Computed values

| Formula | Space group | System | Theory | Remark | Result |
|---|---|---|---|---|---|
| AlCl3 adsorbed on fluorinated rutile TiO2(110) with 5.2 terminal and 5.2 bridging F per nm² | - | associative (non-dissociative) adsorption at 0.87 nm⁻² | r2SCAN+rVV10 | the gap nearly closes, so it's sensitive to the cell and method; the surface is metastable, as it has a lower form | distortion energy of the surface on adsorption 0.43 eV; distortion energy of the adsorbate, E_dist,ads 0.34 eV; interaction energy between the deformed adsorbate and the deformed surface -1.90 eV; nonlocal correlation contribution to the adsorption energy (dispersion) -0.32 eV; ΔZPE_ads 0.03 eV; highest harmonic vibrational frequency of the adsorbate 558 1/cm |
| beta-trisilicon tetranitride | P63/m, no. 176 | Sb_N, charge -1, spin 1/2, on the N site with 3 Si at a mean 1.74 Å, about Cs symmetry, nucleus: Si with 4 N at 1.73 to 1.74 Å, 4.59 Å from the atom with the most spin | PBEsol on HSE06 geometries | this charge is never the stable one | integrated spin magnetization in the atom's Voronoi volume 0.019 electrons |
| a (110) superlattice of rock-salt MgO and BeO | - | 4 and 2 cation planes in turn, stress-free, space group P21 | r2SCAN+rVV10 | not checked against measurements | effective coordination number of Be 3; maximum Be displacement from the ideal position 1.05 Å; maximum O displacement from the ideal position 0.48 Å |
| C54-titanium disilicide | - | Co_Ti | PBEsol | not checked against measurements | hydrostatic strain-induced shift in formation energy at ΔV/V = -1.5% -106 meV; hydrostatic strain-induced shift in formation energy at ΔV/V = +1.5% 100 meV; formation energy relative to the unstrained crystal at -2% biaxial strain in the (001) plane -299 meV; formation energy relative to the unstrained crystal at +2% biaxial strain in the (001) plane 190 meV; strain-induced shift in formation energy, uniaxial stress along [100], ε = -1% -72 meV; strain-induced shift in formation energy, uniaxial stress along [100], ε = +1% 60 meV |
| gas-phase reaction Co(Me-amd)2 → Co(Me-amd)(CH3) + CH3NCNCH3 | - | Me-amd: N,N'-dimethylacetamidinate | RPBE//PBE0-D3(BJ) | the same calculation in ωB97M-V missed its lab check on main-group barriers; a ground state's spin is unsure; a bond opens before this saddle, over an unknown barrier | activation enthalpy ΔH‡ at 298 K, one step 196.0 kJ/mol |
| thermal ALD of TiAl on Al-terminated γ-TiAl(110) from Ti(N(CH3)2)2Cl2, then AlCl3, then H2 | - | doses: 10 Pa for 2 s then 100 Pa for 10 s then 100 Pa for 10 s, with 5 s purges | a mean-field microkinetic model on optB88-vdW//rev-vdW-DF2 (worse than guessing on published processes) | this model missed its lab check; growth from the precursor alone may be false; the model has no sink for the precursor's carbon, so any that stays limits growth; saturation is unsure, as dense layers rebuild the surface; etching, with solid TiC favoured; that may be false, as this functional puts deposition too far uphill; the amount may depend on the film's assumed reach; not yet steady | net per-cycle Al growth at 300 °C -7.5 atoms/nm²; net per-cycle Ti growth at 300 °C -7.5 atoms/nm² |
| amorphous InGaZnO4 (cooled at 270 K/ps) | - | O atom (bonded to 1 Ga and 2 Zn; 3.12 Å from the defect) at interstitial H (charge -1; as H on metal; nearest metals Ga at 1.8 Å, Zn at 1.8 Å, Zn at 2.0 Å, Ga at 2.7 Å and In at 3.5 Å) | HSE06 on r2SCAN geometries | such values missed their lab check; a learned potential made the glass; usually not the lowest form at this charge | oxygen-17 quadrupolar coupling C_Q 5.58 MHz |
| aqueous [Ga(C2H3N)(H2O)5]³⁺ | - | octahedral, singlet, ligand bound by 1 N; ligand, in any protonation state: acetonitrile | ωB97M-V/SMD//B3LYP-D4 with no outer waters | - | Wiberg index of the gallium–nitrogen bond to the ligand 0.47; min. Ga–O(aqua) Wiberg bond order (WBO) 0.39; highest Wiberg bond index (WBI) between Ga and a coordinated water molecule 0.40 |
| Co substituting for Ru at the Σ5 (310)[001] symmetric tilt grain boundary in CsCl-type RuAl | - | 1.18 solute atoms per nm² | PBEsol | not checked against measurements; the functionals disagree on the sign | segregation energy from the same sort of site in bulk RuAl (negative if bound) at the most stable site 0.34 eV |
| monoclinic hafnium zirconate | P21, no. 4 | C_Zr, ordered alloy | r2SCAN with HSE06 band edges | the carriers may be the host's own; a charge may not be stable; the host's gap may be too narrow; the carriers probably lie mostly on the host's atoms | transition level (+3/+4) above Ev 0.62 eV; transition level (+3/+4) below Ec 5.08 eV |
| O at an interstitial site of the asymmetric (1 -5 5)/(-7 -1 1) grain boundary (Σ17, 61.9°) in fluorite CoSi2 | - | number 70 of 77 candidate sites, most stable first, ranked by a machine-learned force field, solute areal density 0.99 nm⁻² | LAK + Landauer transport | the same calculation in r2SCAN missed its lab check on pure metals' clean boundaries; may depend on the cell's size; may not be converged | segregation-induced change in GB specific resistance 0.25 fΩ m²; Sharvin-corrected specific resistance 3.34 fΩ m²; electron reflection coefficient R (mean), (1 -5 5) side incidence 72.7 %; electron reflection coefficient R (mean), (-7 -1 1) side incidence 72.3 %; areal Landauer conductance 0.2172 ×10¹⁵ S/m² |
| pristine Cu(111) | - | one impact of a neutral 25 eV Ar atom, normal incidence, aimed 0.1 Å from the topmost Cu atom, impact parameters 0.10 Å to top-layer Cu and 1.36 Å to Cu lying 2.1 Å below the top, slab temperature 0 K | r2SCAN molecular dynamics | one trajectory, not a mean | maximum penetration depth of Ar below the topmost surface atom (negative if above it) -1.22 Å; projectile–Cu d_min over the whole run 1.39 Å; largest recoil energy imparted to any one copper atom of the target 18.47 eV |